DFT results

## cubic Ba2FeTaO6 (space group Fm-3m, #225)
TPSS results
largest spin moment on one atom: 1.604 μB

## cubic Nb6AlAs (space group Pm-3, #200)
PET-OMAD-S (machine-learned potential) results
shear modulus (Hill average): 64.35 GPa
Young's modulus (Hill average): 168.9 GPa
elastic constant C11: 256.8 GPa
elastic constant C12: 97.15 GPa
elastic constant C44: 55.68 GPa
Poisson's ratio (Hill average): 0.313

## Sr2NbSnO6 (space group P4/mmm)
GGA-PBE results
formation energy: -2.50 eV per atom

## trigonal NiCu3Al6 (space group P3m1, #156)
GGA-PBE results
formation energy: -0.29 eV per atom